{"compound": "Ca₃PdP₂", "space_group": "Pnma, orthorhombic", "method": "r²SCAN", "mean electron mass [electron masses]": 1.00}
{"compound": "ordered BeSn₀.₅Ge₀.₅As₂", "space_group": "I-4, tetragonal", "method": "r²SCAN", "mean electron mass [electron masses]": 0.37}
{"compound": "C18H14N4S3", "space_group": "C2/c", "method": "r2SCAN+rVV10", "mean electron mass [electron masses]": 11.00}
{"compound": "Ag4I2BrCl", "space_group": "I-42m", "method": "r2SCAN+rVV10", "mean electron mass [electron masses]": 0.22}
{"compound": "Fr2RaAm2O7", "space_group": "I4/mmm", "method": "r²SCAN", "mean electron mass [electron masses]": 3.90}
{"compound": "RbK₂Tl₃I₆", "space_group": "C2/m, monoclinic", "method": "r2SCAN+rVV10", "mean electron mass [electron masses]": 0.45}
{"compound": "Ba₂BN₂Cl", "space_group": "R-3m, rhombohedral", "method": "r²SCAN", "mean electron mass [electron masses]": 0.46}
{"compound": "Sn(PO₄)(OH)", "space_group": "P-1, triclinic", "method": "r²SCAN", "mean electron mass [electron masses]": 0.55}
{"compound": "Na₂LiIrBr₆", "space_group": "R3, rhombohedral", "method": "r2SCAN+rVV10", "mean electron mass [electron masses]": 3.80}
{"compound": "PaIrS₄", "space_group": "Cccm, orthorhombic", "method": "r²SCAN", "mean electron mass [electron masses]": 1.30}
{"compound": "PbPtO2", "space_group": "Imma", "method": "r²SCAN", "mean electron mass [electron masses]": 0.80}
{"compound": "Na₂AgNbSe₄", "space_group": "I-42m, tetragonal", "method": "r²SCAN", "mean electron mass [electron masses]": 1.60}
{"compound": "NaTl2InCl4", "space_group": "P2/m", "method": "r2SCAN+rVV10", "mean electron mass [electron masses]": 0.50}
{"compound": "TlHgO(PO4)", "space_group": "C2/c", "method": "r²SCAN", "mean electron mass [electron masses]": 0.36}
{"compound": "VS", "space_group": "Cmcm", "method": "r²SCAN", "mean electron mass [electron masses]": 1.60}
{"compound": "Sr6Ir5O15", "space_group": "R32", "method": "r²SCAN", "mean electron mass [electron masses]": 24.00}